DFT (PBEsol) gives AlGa5N3Sb3 (Cm, no. 8) a cell volume per atom of 18.2 Å³ per atom.

SevenNet-l3i5 (machine-learned potential) predicts that ZnNiCoTi (F-43m, no. 216) has a cell volume per atom of 12.5 Å³ per atom.

PET-OMat-S (machine-learned potential) predicts that SnCu4Ni2Sb7 (Pm, no. 6) has a cell volume per atom of 20.7 Å³ per atom.

r2SCAN meta-GGA gives Zr3PbSr2F18 (Immm, no. 71) a cell volume per atom of 22.0 Å³ per atom.